Computed values

With mBEEF, we obtain for Mo on the Nb site in PtNb2Te6 (C2/m) (substituted fraction x = 1/10) (remark: doubtful: it includes the strain energy of another functional's geometry) a substitution energy of 1.08 eV.

With MGGAC, we obtain for a neutral vacant Zr site (site 2 of 2) in Zr2Ti2NbN5 (R3m) (periodic cell with 40 atoms) (remark: doubtful: the cells may differ in a second way, such as a distortion that only some of them made, so their differences needn't come from the stated change) a DOS within ~0.4 eV of E_F of 0.342 states/eV per atom.

With LDA+U+SOC, we obtain for Er on the La site in t-lanthanum orthovanadate (substituted fraction x = 1/6) a calculated gap between the highest occupied and lowest unoccupied levels of 2.797 eV.

With LDA, we obtain for the (1 1 0) surface plane of MgTaIr2 (P4/mmm) (6.3 Å thick layer) a DOS within ~0.2 eV of E_F of 0.849 states/eV per atom.

Calculations on Y on the Hf site in HfCuGe2 (P4/nmm) (substituted fraction x = 1/8) with r2SCAN+SOC yield a substitution energy of -0.06 eV.

Calculations on the (10-10) surface plane of Mn3Rh2Pt (P-3m1) (11.1 Å thick layer) with r2SCAN yield a surface formation energy of 2.19 J/m².

Calculations on the (1 1 0) surface plane of LiCu2Si (Fm-3m) (8.0 Å thick layer) with HSE12s yield a calculated band gap of 0.00 eV.

Calculations on the (10-10) surface of Nb2Co3Sn (P63/mmc) (4.3 Å film) with r2SCAN yield a mean distance to the closest neighbouring atom of 2.444 Å, a film thickness measured between the outermost atomic centers of 3.299 Å and a smallest interatomic separation of 2.229 Å.

Calculations on Ba4SbTe2Cl (I4/mmm) with LDA (remark: doubtful) yield a conduction-band effective mass of 0.36 mₑ.

With PET-OMat-S (machine-learned potential), we obtain for the (0 0 1) surface plane of Fe5Al6 (Immm) (11.8 Å thick layer) a surface formation energy of 1.80 J/m².

With N12-SX, we obtain for the (1 1 0) surface plane of ordered HgS0.5Te0.5 (I-42d) (6.6 Å thick layer) an ionization energy of 5.42 eV.

Calculations on Sb on the Sn site in ordered Fe3Sn0.5Si0.5 (P4/mmm) (substituted fraction x = 1/4) with OFR2 (remark: doubtful: it includes the strain energy of another functional's geometry) yield a substitution energy of 0.03 eV.

With HSE06, we obtain for Sn on the Ga site (8-fold site) in La2Pt4PdGa3 (C222) (substituted fraction x = 1/9) (remark: doubtful: it includes the strain energy of another functional's geometry) a substitution energy of -0.10 eV.

Calculations on the (1 0 0) surface plane of Ca2Ti2SnO8 (C2/m) (10.4 Å thick layer) with HSE06 yield a calculated band gap of 4.05 eV.

With r2SCAN+rVV10, we obtain for the (101) surface of Ca5Ag4Zn (P4/mmm) (7.2 Å film) a vacuum work function of 3.24 eV.

Calculations on the (11-20) surface of RhCoNiAl3 (P3m1) (8.2 Å film) with PBEsol yield a DOS within ~0.2 eV of E_F of 0.438 states/eV per atom and a largest local magnetic moment (spin contribution) of 0.000 Bohr magnetons.